First-principles data

Q: What does HSE06 on r2SCAN+rVV10 geometries give for an isolated slab with 6 metal-atom layers built from bulk antipolar Pbca Hf₀.₅Zr₀.₅O₂ in the (100) orientation (Miller indices referred to a 10.0 × 5.2 × 5.1 Å cell, alternating Hf and Zr planes, 3 H₂O adsorbed per 27 Å² cell on each surface) (remark: not checked against measurements; some molecules are loosely bound and turn easily; sensitive to the arrangement of H; the k-mesh can miss a band edge)?
A: The ionisation energy (mean of both faces) is 7.34 eV and the electron affinity averaged over both surfaces is 1.56 eV.